With DFT (r2SCAN), we obtain for MoFeP (Pnma, No. 62) (remark: metallic, and in good metals electrons carry most of the heat) a bulk-to-shear modulus ratio of 1.85, a speed of longitudinal sound waves of 7.60 km/s, a transverse wave speed c_T of 4.26 km/s, an average speed of sound of 4.74 km/s, a Debye temperature θ_D of 618 K and a minimum lattice contribution to the thermal conductivity of 1.7 W/(m K). With r2SCAN+rVV10, we obtain for Hg2(H4TeO6)(H6TeO6)·2H2O (P-1, No. 2) an elastic stiffness C44 of 21.6 GPa, an elastic stiffness C55 of 11.5 GPa, an elastic stiffness C66 of 14.9 GPa, an elastic stiffness C14 of 2.2 GPa, an elastic stiffness C15 of 4.7 GPa and an elastic stiffness C16 of -5.8 GPa.